Calculated properties

r²SCAN gives Ba₂O₆TcZn (Fm3̄m) an electrons per atom (filled shells, O 2p) of 5.1 and a band centre from the Fermi level (filled shells, O 2p) of -3.63 eV. r²SCAN gives CaZn₅ (P6/mmm) an interband ε2 (3 eV) of 15 and an interband ε2 (5 eV) of 5.2. r²SCAN gives In₃Pd₄Sn (Im3̄m) a colour CIELAB (L*) of 83, a colour CIELAB (a*) of -2, a colour CIELAB (b*) of 16 and a colour CIELAB (C*) of 16. r²SCAN predicts that GeSb₃Zr₅ (P6₃/mcm) has a mean Bader basin volume (Zr) of 16.2 Å³, a mean Bader basin volume (Ge) of 21.6 Å³ and a mean Bader basin volume (Sb) of 29.4 Å³. r²SCAN predicts that Fe₃W₄ (P6/mmm) has a net moment of 0.00 μB per atom. r²SCAN+rVV10 gives C₁₄H₁₀O₄N₂ (P1̄) an electron density of states mass of 3.0 m_e, an effective density of conduction states at 300 K of 1.3e+20 per cm³, a distance to the next conduction band of 1.47 eV, a hole mass of 17 m_e, a hole density of states mass of 14 m_e and an effective density of valence states at 300 K of 1.3e+21 per cm³. r²SCAN gives CoPd4Pt (C2/m) a states at the Fermi level per eV per atom of its element (Co 3d) of 0.64, a states at the Fermi level per eV per atom of its element (Pd 4d) of 0.74 and a states at the Fermi level per eV per atom of its element (Pt 5d) of 0.99. r²SCAN gives AgAu₄Cu₂ (Pbam) a plasma frequency of 6.89 eV, a rms Fermi velocity of 10.3 ×10⁵ m/s, a resistivity times mean free path of 11.2 ×10⁻¹⁶ Ω m², a lowest plasma frequency of 6.15 eV, a highest plasma frequency of 7.78 eV and a resistivity times mean free path along best axis of 8.99 ×10⁻¹⁶ Ω m². r²SCAN+rVV10 gives Pt2SnSe6 (C2/m) a mean Bader basin volume (Pt) of 17.6 Å³, a mean Bader basin volume (Sn) of 16.7 Å³ and a mean Bader basin volume (Se) of 26.6 Å³. r²SCAN+rVV10 gives C₁₄H₁₉NO₅ (P1) an elastic constant (C24) of 1.0 GPa, an elastic constant (C25) of -1.9 GPa, an elastic constant (C26) of 0.3 GPa, an elastic constant (C34) of 0.8 GPa, an elastic constant (C35) of -3.1 GPa and an elastic constant (C36) of -3.0 GPa. r²SCAN+U gives AcCu₂La₃O₈ (P4mm) a sizes of spin moments (with spin-orbit coupling, Cu) of 0.55 μB. r²SCAN gives Ca₃LaPt₈ (P3m1) a mean interband ε2 from 800 to 2500 nm of 40.